Computed values

Calculations on Fe on In's site in bixbyite In2O3 [Ia-3] (charge 0, spin 5/2, on the In site with 6 O at a mean 2.19 Å, about C2 symmetry, nucleus: In with 6 O at 2.17 to 2.21 Å, 3.8 Å from the atom with the most spin, mean of 2 alike) with hybrid DFT (HSE06) yield a quadrupolar coupling constant C$_Q$ of ¹¹⁵In of 149 MHz, an electric field gradient asymmetry parameter of 0.28, a Voronoi spin population of the atom of 0.002 electrons, a spin-up minus spin-down s occupation in the atom's PAW sphere of 0.001 electrons, a spin-up minus spin-down p occupation in the atom's PAW sphere of 0.001 electrons and a d-projected spin magnetization within the atom's PAW sphere of 0.001 electrons.

Calculations on silicon at the gallium position next to a zinc vacancy in ZnGaInO$_4$ [P2/m] (Ga and Zn ordered in rows, charge 0, spin 1/2, about C1 symmetry, nucleus: In with 6 O at 2.10 to 2.28 Å, 4.59 Å from the atom with the most spin) with PBEsol on HSE06 geometries (remark: this charge is never the stable one) yield a quadrupolar coupling constant C$_Q$ of ¹¹⁵In of 215 MHz and a Voronoi spin population of the atom of 0.000 electrons.